Simulation summary

crystal	symmetry	system	method	longest distance from Si to its first shell of neighbours [Å]	strain normal to the (100) plane [%]
SnSiO4	P21	under biaxial strain of -0.8% in the (100) plane	DFT (PBE)	1.641	0.652